OCH3-terminated α-cristobalite SiO2(101) (4.9 OCH3/nm²), reaction BuSH → SBu* + H* (by S-H scission, opening one of the surface's Si-O bonds; BuSH = butanethiol), 1.63 nm² surface unit cell by rev-vdW-DF2//r2SCAN+rVV10 (remark: not checked against measurements) -> E(adsorbed products) − E(separated reactants), with the surface annealed 1.15 eV